DFT results

DFT-r2SCAN run on InO4W (space group Cmmm, no. 65), V_O^0 finished: change of the net moment by a vacancy = 0.00 μB
r²SCAN+U run on As2Ni2O8Sr (space group I4_1cd, no. 110), V_O^0 finished: change of the net moment by a vacancy = 0.00 μB
DFT-r2SCAN run on Ag3BaGa2 (space group P6/mmm, no. 191), V_Ba^0 finished: change of the net moment by a vacancy = 0.00 μB
DFT-r2SCAN run on PdSr2Zn (space group R3m, no. 160), V_Zn^0 finished: change of the net moment by a vacancy = 0.08 μB
DFT-r2SCAN run on O13Sr5V3 (space group P6_3/m, no. 176), Vac_O^0 finished: change of the net moment by a vacancy = 0.00 μB
DFT-r2SCAN run on CuAu8 (space group I4/mmm), neutral Cu vacancy finished: change of the net moment by a vacancy = 0.00 μB
r²SCAN+U run on Na2Ti2Si2O9 (space group Pbcn), neutral O vacancy finished: change of the net moment by a vacancy = 2 μB
DFT-r2SCAN run on Ga2N3Ti5 (space group R-3m, no. 166), V_Ga^0 finished: change of the net moment by a vacancy = 0.00 μB
DFT-r2SCAN run on SrTiTeO6 (space group P-31c), neutral O vacancy finished: change of the net moment by a vacancy = 0.00 μB
DFT-r2SCAN run on NdNiSi2 (space group Cmcm), neutral Ni vacancy (remark: 4f moments left out) finished: change of the net moment by a vacancy = 0.00 μB
r²SCAN+rVV10 run on Bi2Cd3Al2Te3 (space group R3m), neutral Te vacancy finished: change of the net moment by a vacancy = 0.00 μB
r²SCAN+rVV10 run on AuInSe2 (space group I-42m, no. 121), V_In^0 finished: change of the net moment by a vacancy = 1 μB
DFT-r2SCAN run on Cs2Pd3Se4 (space group Fmmm, no. 69), V_Se^0 finished: change of the net moment by a vacancy = 0.00 μB
r²SCAN+rVV10 run on Cu2GeHgS2Te2 (space group C2, no. 5), V_Cu^0 finished: change of the net moment by a vacancy = 0.00 μB
DFT-r2SCAN run on CuPdS2 (space group P4_2/mmc, no. 131), V_S^0 finished: change of the net moment by a vacancy = 0.00 μB
DFT-r2SCAN run on CdCuO4V (space group Cmcm, no. 63), Vac_O^0 finished: change of the net moment by a vacancy = 0.00 μB
DFT-r2SCAN run on wakefieldite (yttrium orthovanadate), Vac_Y^0 finished: change of the net moment by a vacancy = 1 μB
DFT-r2SCAN run on CHfNb (space group Pmn2_1, no. 31), V_C^0 finished: change of the net moment by a vacancy = 0.00 μB
r²SCAN+U run on Mn2SiO4 (manganese orthosilicate) (space group Pnma, no. 62), V_Mn^0 finished: change of the net moment by a vacancy = 7 μB
DFT-r2SCAN run on nickel orthoborate kotoite, V_O^0 finished: change of the net moment by a vacancy = 0.00 μB
r²SCAN+U run on CaNiO6Si2 (space group C2/c, no. 15), V_O^0 finished: change of the net moment by a vacancy = 0.00 μB
r²SCAN+rVV10 run on Cs2NiSe4Ta (space group C2/c, no. 15), V_Ta^0 finished: change of the net moment by a vacancy = -1 μB
DFT-r2SCAN run on CuHg2GaS4 (space group Pmn21), neutral Cu vacancy finished: change of the net moment by a vacancy = 0.00 μB
DFT-r2SCAN run on CCuV2 (space group P6_3/mmc, no. 194), Vac_C^0 finished: change of the net moment by a vacancy = 0.00 μB